Q: What does r2SCAN meta-GGA give for a C interstitial in MnFe2Sn3 [Cmmm]?
A: The C–host binding energy for a single guest atom is -3.17 eV, the relaxation volume Ω_rel of an interstitial carbon atom is 23.3 Å³ and the change in total magnetization of the cell upon insertion of one C atom is 0.32 μB.

Q: What does r2SCAN meta-GGA give for interstitial C in Hf3Zr6O [Cmc21]?
A: The C–host binding energy for a single guest atom is 1.91 eV, the relaxation volume Ω_rel of an interstitial carbon atom is 6.6 Å³ and the change in total magnetization of the cell upon insertion of one C atom is 0.00 μB.

Q: What does r2SCAN meta-GGA give for a C interstitial in Ca2NiPtP2 [Pmc2_1] (remark: for that concentration alone)?
A: The C–host binding energy for a single guest atom is -2.77 eV.

Q: What does r2SCAN meta-GGA give for a C interstitial in Zr3GaO [Cmcm] (remark: with the framework broken)?
A: The C–host binding energy for a single guest atom is 0.11 eV.

Task: estimate the r2SCAN meta-GGA result for a C interstitial in ScZr3O [Pm-3m].
Answer: C–host binding energy for a single guest atom 1.71 eV, relaxation volume Ω_rel of an interstitial carbon atom 7.8 Å³ and change in total magnetization of the cell upon insertion of one C atom 0.00 μB

Task: estimate the r2SCAN meta-GGA result for a C interstitial in orthorhombic barium metasilicate (remark: with the framework broken).
Answer: C–host binding energy for a single guest atom -4.67 eV

Q: What does r2SCAN meta-GGA give for a C interstitial in Y2PtGe [P2_1/m]?
A: The C–host binding energy for a single guest atom is -1.38 eV, the relaxation volume Ω_rel of an interstitial carbon atom is -0.2 Å³ and the change in total magnetization of the cell upon insertion of one C atom is 0.00 μB.

Q: What does r2SCAN meta-GGA give for a C interstitial in Sc4In2O9 [P-3c1]?
A: The C–host binding energy for a single guest atom is -5.70 eV, the relaxation volume Ω_rel of an interstitial carbon atom is 13.9 Å³ and the change in total magnetization of the cell upon insertion of one C atom is 0.00 μB.

Task: estimate the r2SCAN meta-GGA result for a C interstitial in fluorite-type cobalt disilicide.
Answer: C–host binding energy for a single guest atom -3.14 eV, relaxation volume Ω_rel of an interstitial carbon atom 11.5 Å³ and change in total magnetization of the cell upon insertion of one C atom 0.00 μB

Task: estimate the r2SCAN meta-GGA result for interstitial C in Ta5Al3C [P6_3/mcm].
Answer: C–host binding energy for a single guest atom -1.26 eV, relaxation volume Ω_rel of an interstitial carbon atom 6.3 Å³ and change in total magnetization of the cell upon insertion of one C atom 0.00 μB

Task: estimate the r²SCAN+rVV10 result for a C interstitial in Sn5Te7 [C2/m] (remark: with the framework broken).
Answer: C–host binding energy for a single guest atom -2.73 eV

Task: estimate the r2SCAN meta-GGA result for interstitial C in Y4HfN5 [I4/m].
Answer: C–host binding energy for a single guest atom -2.03 eV, relaxation volume Ω_rel of an interstitial carbon atom 13.9 Å³ and change in total magnetization of the cell upon insertion of one C atom 0.00 μB

Task: estimate the r2SCAN meta-GGA result for a C interstitial in MnNi5 [Cmmm].
Answer: C–host binding energy for a single guest atom -0.77 eV, relaxation volume Ω_rel of an interstitial carbon atom 7.9 Å³ and change in total magnetization of the cell upon insertion of one C atom -1.58 μB

Task: estimate the r²SCAN+rVV10 result for interstitial C in Zn4Te3Se [P-43m].
Answer: C–host binding energy for a single guest atom -4.93 eV, relaxation volume Ω_rel of an interstitial carbon atom 15.8 Å³ and change in total magnetization of the cell upon insertion of one C atom 2 μB

Task: estimate the r2SCAN meta-GGA result for a C interstitial in Pd3Sn4 [C2/m].
Answer: C–host binding energy for a single guest atom -3.31 eV, relaxation volume Ω_rel of an interstitial carbon atom 8.2 Å³ and change in total magnetization of the cell upon insertion of one C atom 0.00 μB

Task: estimate the r2SCAN meta-GGA result for a C interstitial in Zr3Ni6Al2 [Im-3m].
Answer: C–host binding energy for a single guest atom 2.17 eV, relaxation volume Ω_rel of an interstitial carbon atom -0.1 Å³ and change in total magnetization of the cell upon insertion of one C atom 0.00 μB

Q: What does r2SCAN meta-GGA give for interstitial C in HfTi5C4 [C2/m]?
A: The C–host binding energy for a single guest atom is 2.49 eV, the relaxation volume Ω_rel of an interstitial carbon atom is 1.0 Å³ and the change in total magnetization of the cell upon insertion of one C atom is 0.00 μB.

Task: estimate the r2SCAN meta-GGA result for a C interstitial in Ni5Si2 [Cccm].
Answer: C–host binding energy for a single guest atom -1.24 eV, relaxation volume Ω_rel of an interstitial carbon atom 7.1 Å³ and change in total magnetization of the cell upon insertion of one C atom 0.00 μB

Task: estimate the r2SCAN meta-GGA result for a C interstitial in Ni5Ge3 [C2/c].
Answer: C–host binding energy for a single guest atom -2.35 eV, relaxation volume Ω_rel of an interstitial carbon atom 10.7 Å³ and change in total magnetization of the cell upon insertion of one C atom 0.00 μB

Q: What does DFT-LDA give for a C interstitial in BaNiGe [Pnma]?
A: The C–host binding energy for a single guest atom is -1.73 eV, the relaxation volume Ω_rel of an interstitial carbon atom is 6.7 Å³ and the change in total magnetization of the cell upon insertion of one C atom is 0.00 μB.

Q: What does r2SCAN meta-GGA give for a C interstitial in Ti5P3 [Pnma]?
A: The C–host binding energy for a single guest atom is -1.16 eV, the relaxation volume Ω_rel of an interstitial carbon atom is 9.0 Å³ and the change in total magnetization of the cell upon insertion of one C atom is 0.00 μB.

Task: estimate the r2SCAN meta-GGA result for a C interstitial in Ba2Hf3O8 [C2/m] (remark: with one O atom pushed out of its site).
Answer: C–host binding energy for a single guest atom -4.42 eV and relaxation volume Ω_rel of an interstitial carbon atom 9.0 Å³

Task: estimate the r2SCAN meta-GGA result for a C interstitial in Ti2Ge3Si [Pmma].
Answer: C–host binding energy for a single guest atom -2.55 eV, relaxation volume Ω_rel of an interstitial carbon atom 11.3 Å³ and change in total magnetization of the cell upon insertion of one C atom 0.00 μB

Task: estimate the r²SCAN+rVV10 result for a C interstitial in Mg2Cd2TeSe3 [C2].
Answer: C–host binding energy for a single guest atom -5.07 eV, relaxation volume Ω_rel of an interstitial carbon atom 15.1 Å³ and change in total magnetization of the cell upon insertion of one C atom 2 μB